BeCdSi2P4 [I-4], at 12 GPa
functional: DFT-PBE
lowest q = 0 optical phonon frequency ν_opt (minus sign if imaginary): 85.43 cm^-1

AlIr3 [Pm-3m], keeping the Ir3In lattice
functional: AM05
lowest q = 0 optical phonon frequency ν_opt (minus sign if imaginary): 72.25 cm^-1

HgTe2Zn [R3m], (0001) biaxial strain, ε = +2%
functional: rev-vdW-DF2
lowest q = 0 optical phonon frequency ν_opt (minus sign if imaginary): 28.38 cm^-1

α-CW2 [P-3m1], (0001) biaxial strain, ε = -1.6%
functional: DFT-PBEsol
lowest q = 0 optical phonon frequency ν_opt (minus sign if imaginary): 126.1 cm^-1

NbW3 [P2/m]
functional: PET-OMAD-S (machine-learned potential)
lowest q = 0 optical phonon frequency ν_opt (minus sign if imaginary): 138.4 cm^-1

CsHf2InO6 [P4/mmm], P = 3 GPa
functional: MACE-MPA-0 (machine-learned potential)
lowest q = 0 optical phonon frequency ν_opt (minus sign if imaginary): -112.7 cm^-1

GeSi3 [P3m1], +2% biaxial strain in the (10-10) plane
functional: GFN1-xTB (tight binding)
lowest q = 0 optical phonon frequency ν_opt (minus sign if imaginary): 81.44 cm^-1

MgZnO2 [P4/mmm], +1% biaxial strain in the (001) plane
functional: DFT-PBE
lowest q = 0 optical phonon frequency ν_opt (minus sign if imaginary): 170.9 cm^-1
direction-averaged optical dielectric constant: 4.341